| Compound | Symmetry | Theory | Remark | Formation energy referenced to the P4mm phases of Na2Ag2TeSe and Na2Au2TeSe [meV atom⁻¹] |
|---|---|---|---|---|
| Na4Ag3AuTe2Se2 | Fmm2 | r²SCAN | doubtful: the cell and its end members may not have kept one structure | -4.169 |